DFT results

We ran r²SCAN+rVV10 on Pm-3m LaB6(111) on Pm-3m Pd3Sn(111) and found that its work of separation is 2.76 J/m2, its shortest nearest-neighbour distance across the interface is 2.31 Å and its work function of LaB6 minus that of Pd3Sn is -0.678 eV.
When ZrTa2C2 (Immm, orthorhombic) is calculated with DFT (r2SCAN), the bulk elastic modulus is 218 GPa.
We ran r²SCAN+rVV10 on a V3Sn (110)/KTaO3 (110) stack and found that its shortest nearest-neighbour distance across the interface is 1.92 Å and its interface dipole potential step ΔV is -0.164 eV.
When PdCoO2 in contact with Ge (100) is calculated with r²SCAN with HSE06 band edges (remark: this method failed a lab check: a barrier's change between two nitrides or other such compounds on Si or Ge), the Schottky barrier to the conduction band is 0.454 eV and the Schottky barrier to the valence band is 0.198 eV.
We ran r²SCAN+rVV10 with HSE06 band edges on rhombohedral Ga2O3 (0001) covered by Sb2Te3 (0001) and found that its valence band step from Ga2O3 to Sb2Te3 is 2.24 eV and its conduction band step from Ga2O3 to Sb2Te3 is -2.18 eV.
When RbHoS2 (11-20) covered by CdF2 (111) is calculated with r²SCAN+rVV10 with HSE06 band edges (remark: 4f levels left out), the valence band step from RbHoS2 to CdF2 is -4.03 eV and the conduction band step from RbHoS2 to CdF2 is -1.96 eV.
We ran r²SCAN+rVV10 on an Al (111)/Ti2O3 (0001) stack and found that its shortest nearest-neighbour distance across the interface is 2.67 Å.
We ran r²SCAN+rVV10 on a NbP (103)/CaS (100) stack, lattice match 2 and found that its shortest nearest-neighbour distance across the interface is 2.69 Å and its interface dipole potential step ΔV is 1.33 eV.
When Ru2Si in contact with SiGe (110) is calculated with DFT (r2SCAN), the specific interfacial energy is -0.00783 J/m2.
We ran DFT (r2SCAN) on RbBaZn[B(OH)4]F4 (I-4) and found that its formation energy is -2.27 eV/atom.
When a CaAg (001)/NaCl (100) stack is calculated with r²SCAN+rVV10 (remark: this method failed a lab check: work of separation), the work of separation is 0.354 J/m2.
When GaAlTeO6 (P42nm, tetragonal) is calculated with hybrid DFT (HSE06), the calculated band gap E_g is 3.69 eV.
When a NiS (02-21)/BeTe (110) stack is calculated with r²SCAN+rVV10, the shortest nearest-neighbour distance across the interface is 2.05 Å and the interface dipole potential step ΔV is 0.464 eV.
We ran r²SCAN+rVV10 on a NiSb2 (101)/AlSb (110) stack and found that its shortest nearest-neighbour distance across the interface is 2.40 Å and its interface dipole potential step ΔV is 0.181 eV.
We ran r²SCAN+rVV10 with HSE06 band edges on CuCrO2 (1-102) covered by LaOF (001) and found that its valence band step from CuCrO2 to LaOF is -2.31 eV and its conduction band step from CuCrO2 to LaOF is 0.822 eV.
When a CdF2 (110)/CdP2 (110) stack, lattice match 2 is calculated with r²SCAN+rVV10, the work of separation is 0.921 J/m2, the shortest nearest-neighbour distance across the interface is 2.28 Å and the interface dipole potential step ΔV is -0.420 eV.
We ran r²SCAN+rVV10 on a LiH (100)/hexagonal CuAlO2 (10-10) stack and found that its work of separation is 0.633 J/m2, its shortest nearest-neighbour distance across the interface is 1.85 Å and its interface dipole potential step ΔV is -0.697 eV.
We ran r²SCAN+rVV10 on Fm-3m Pd(100) on I4/mmm NbGa3(001) and found that its work of separation is 4.77 J/m2, its shortest nearest-neighbour distance across the interface is 2.57 Å and its work function of Pd minus that of NbGa3 is 0.584 eV.
When a KCl (100)/PbS (100) stack is calculated with r²SCAN+rVV10, the work of separation is 0.462 J/m2, the shortest nearest-neighbour distance across the interface is 3.20 Å and the interface dipole potential step ΔV is -0.544 eV.
We ran r²SCAN+rVV10 on a CdCl2 (0001)/GaAs (111)B stack and found that its work of separation is 0.213 J/m2, its shortest nearest-neighbour distance across the interface is 2.60 Å and its interface dipole potential step ΔV is -0.495 eV.
We ran HSE06 with spin–orbit coupling on Zn0.1875Cd0.8125Se/Zn0.375Mg0.625Se0.875Te0.125 on Zn0.375Cd0.625Se(001) and found that its conduction band step from Zn0.1875Cd0.8125Se to Zn0.375Mg0.625Se0.875Te0.125 is 0.928 eV, its valence band step from Zn0.375Mg0.625Se0.875Te0.125 to Zn0.1875Cd0.8125Se is 0.133 eV, its calculated E_g(Zn0.1875Cd0.8125Se) is 1.47 eV and its calculated E_g(Zn0.375Mg0.625Se0.875Te0.125) is 2.54 eV.
We ran r²SCANh on CsK3SnGe8 (I4mm) and found that its calculated band gap E_g is 1.73 eV.
When MgO2H2 (0001) covered by CaO2H2 (0001) is calculated with r²SCAN+rVV10 with HSE06 band edges, the valence band step from MgO2H2 to CaO2H2 is -0.129 eV and the conduction band step from MgO2H2 to CaO2H2 is -0.529 eV.
When Fd-3m LiZn(100) on P42/mnm ZnF2(100) is calculated with r²SCAN+rVV10, the shortest nearest-neighbour distance across the interface is 1.83 Å and the interface dipole potential step ΔV is -1.27 eV.